Calculated properties

Ga6P2As3Sb (Pmm2, #25), neutral vacant As site (site 2 of 2), 24-atom cell, μi = μi(pure element) by optB86b-vdW (remark: doubtful: it includes the strain energy of another functional's geometry) => E_form 2.5 eV